First-principles data

With r2SCAN on HSE06 geometries, we obtain for substitutional Te neighboring substitutional S in diamond cubic Si (charge +1, spin 1/2, about Cs symmetry, nucleus: S with 3 Si at 2.29 to 2.31 Å, part of the defect, 2.31 Å from the atom with the most spin) (remark: probably depends on the cell's size; sensitive to the k-mesh; the isotropic part lacks core polarization) a ³³S hfcc a_iso of 137 MHz and a ³³S axial hyperfine coupling constant b (where A∥ = a + 2b) of 2.14 MHz.
Calculations on a S-for-Si substitution in zinc-blende GeSi (space group F4̄3m) (an ordered alloy, charge +1, spin 1/2, about Td symmetry, nucleus: S with 4 Ge at 2.51 Å, part of the defect, 2.51 Å from the atom with the most spin) with HSE (remark: the isotropic part lacks core polarization) yield a ³³S hfcc a_iso of 374 MHz and a ³³S axial hyperfine coupling constant b (where A∥ = a + 2b) of 0.00 MHz.
Calculations on substitutional S neighboring substitutional N in C (space group Fd3̄m) (charge 0, spin 1/2, about Cs symmetry, nucleus: S with 3 C at 1.67 to 1.77 Å, part of the defect and with the most spin) with DD-PBE0 on HSE06 geometries (remark: this charge is never the stable one; the isotropic part lacks core polarization) yield a ³³S hfcc a_iso of 2.45 MHz and a ³³S axial hyperfine coupling constant b (where A∥ = a + 2b) of 21.3 MHz.
With DD-PBE0 on HSE06 geometries, we obtain for a S-for-N substitution neighboring a Ge-for-Al substitution in wurtzite AlN (space group P6₃mc) (charge -1, spin 1/2, about Cs symmetry, nucleus: S with 3 Al at 2.18 to 2.20 Å and 1 Ge at 2.52 Å, part of the defect, 2.52 Å from the atom with the most spin) (remark: the isotropic part lacks core polarization) a ³³S hfcc a_iso of 88.3 MHz and a ³³S axial hyperfine coupling constant b (where A∥ = a + 2b) of 5.77 MHz.
With r2SCAN on HSE06 geometries, we obtain for Li on Ga's site next to S on O's site in beta-Ga2O3 (space group C2/m) (charge -1, spin 1/2, on the Ga site with 4 O at a mean 1.84 Å and the O site with 3 Ga at a mean 1.91 Å, about Cs symmetry, nucleus: S with 2 Ga at 2.30 Å and 1 Li at 2.37 Å, part of the defect and with the most spin) (remark: this charge is never the stable one; the isotropic part lacks core polarization) a ³³S hfcc a_iso of 45.2 MHz and a ³³S axial hyperfine coupling constant b (where A∥ = a + 2b) of 69.7 MHz.
Calculations on a S-for-O substitution neighboring a C-for-Si substitution in low quartz (O₂Si) (charge -1, spin 1/2, about C1 symmetry, nucleus: S with 1 Si at 1.97 Å, part of the defect, 3.05 Å from the atom with the most spin) with HSE (remark: a lower, rearranged state exists; the isotropic part lacks core polarization) yield a ³³S hfcc a_iso of 7.46 MHz and a ³³S axial hyperfine coupling constant b (where A∥ = a + 2b) of 0.53 MHz.